First-principles data

At the r²SCAN+D3(BJ) level, monoclinic niobium ditelluride shows a min. NN distance for Nb of 2.668 angstrom.